HSE gives the point defect W_{Cu} in 3R-copper aluminum oxide (1 of 16 replaced) a theoretical E_gap (HOMO-LUMO) of 1.417 eV, a total magnetization of the cell of 5 μB and a maximum spin magnetic moment on a single atom of 3.013 μB.
r²SCAN gives the point defect V_{Mg} (q = 0) (next to 5 Al, 8 Mg and 1 Sr) in SrMg₇Al₅ (Cm, no. 8) (26-atom host supercell) an average outward breathing displacement of the defect's nearest neighbours of -0.008 angstrom and a displacement d_max of the most displaced host atom of 0.230 angstrom.
TM predicts that BaCu₂HfSe₄ (001) (I222, no. 23) (12.7 Å slab) has an IP of 5.12 eV.
SevenNet-l3i5 (machine-learned potential) gives Al substituting for Ga (site 3 of 3) in LaGa3 (C2/m) (1 in 24) a substitutional energy of 0.12 eV.
r²SCAN gives Ba₂Ga₇Sn (P4̄m2, no. 115) (remark: doubtful) an electronic DOS in a window of about ±0.4 eV centered on the Fermi energy of 0.279 states/eV per atom.
optB88-vdW gives Ta substituting for Hf in HfZr3Bi4 (Pmmn) (1 in 4) an electronic DOS in a window of about ±0.4 eV centered on the Fermi energy of 0.602 states/eV per atom.
r2SCAN+D3(BJ) gives a sheet of Co2AsTe2 (P63/mmc) (2 layers) (remark: doubtful) an energy of cleavage of 0.51 J/m².
r²SCAN predicts that α-dicobalt silicide (110) (4.4 Å slab) has an average nearest-neighbour interatomic distance of 2.254 angstrom, a film thickness measured between the outermost atomic centers of 3.786 angstrom and a minimum interatomic distance of 2.190 angstrom.
r²SCAN gives the point defect Oᵢ (q = 0) in SrInB₂O₆ (R3̄, no. 148) (40-site supercell, all Δμ = 0 relative to the elemental phases) an E_f of 1.33 eV.
GGA-PBEsol gives GdCuO₂ (P6₃/mmc, no. 194) a maximum spin magnetic moment on a single atom of 6.843 μB.
HSE gives CaAuBi2 (P4/nmm) a theoretical band gap of 0.00 eV.
HSE predicts that K₂MgH₄ (001) (I4/mmm, no. 139) (6.7 Å slab) has a theoretical band gap of 3.53 eV.
HISS gives a neutral Ir-on-Ga antisite (site 1 of 2) in MgScIr4Ga2 (P4/mmm) (32-atom cell) an electronic DOS in a window of about ±0.4 eV centered on the Fermi energy of 0.177 states/eV per atom.
r2SCAN+rVV10 gives a neutral Te vacancy (site 1 of 3) in Hf5Se7Te3 (Cm) (30-atom cell, from the pure elements) an E_f of 3.33 eV.
r2SCAN+SOC gives the point defect Zn_{Mg} in BaCaMgAu₂ (I4̄m2, no. 119) (1 of 5 replaced) an electronic DOS in a window of about ±0.4 eV centered on the Fermi energy of 0.570 states/eV per atom.
HSE gives Ca₂AgGaN (010) (P2₁/m, no. 11) (7.2 Å slab) a theoretical band gap of 0.00 eV.
r²SCAN gives SrCu₄Ga₄ (100) (I4/m, no. 87) (8.3 Å slab) a work function of 4.16 eV.
r2SCAN+rVV10 predicts that Ag₂TcBr₆ (R3̄, no. 148) has a volume of 25.9 Å3/atom.
HSE predicts that the point defect Si_{Bi} in ScBi₂AlO₆ (P2₁/c, no. 14) (1 of 8 replaced) (remark: doubtful: differences from other cells or methods may come from unequal k-meshes, smearings or other settings) has a maximum spin magnetic moment on a single atom of 0.179 μB.
MS1 gives a (0001) film of Rh2Pd3 (about 11 Å thick ({111} on the underlying cubic axes), with Cu for the outermost Rh) an electronic DOS in a window of about ±0.2 eV centered on the Fermi energy of 1.047 states/eV per atom.
HISS predicts that Sr₂CoPtO₆ (100) (I4/m, no. 87) (10.5 Å slab) has a maximum spin magnetic moment on a single atom of 2.637 μB.
r2SCAN+rVV10 predicts that the point defect Hf_{Ti} (site 1 of 7) in Ti₇WC₆N₂ (Pm, no. 6) (1 of 14 replaced) has a substitutional energy of 0.25 eV.
r²SCAN predicts that the point defect Sn_{As} (site 1 of 4) in InGa₃P₂As₂ (R3m, no. 160) (1 of 12 replaced) has a theoretical largest energy gap near the Fermi level of 0.293 eV and a theoretical E_gap (HOMO-LUMO) of 0.000 eV.
r²SCAN gives Co₅GeSi₄ (110) (P4/m, no. 83) (4.5 Å slab) a surface formation energy of 2.10 J/m².